Y6C3Se2S (C2/m)
functional: PET-MAD-S 1.6 (machine-learned potential)
remark: without LO-TO splitting
highest Γ-point phonon frequency: 464 1/cm

Ga1 H6 Y1 (R-3m)
functional: PBEsol
volume per atom: 8.3 Å³/atom